Formula; Case; Method; Theoretical minimum direct energy gap [eV]
bulk Janus 3R-MoSSe; two-dimensional crystal, 3 layers thick; HSE06@PBE; 1.200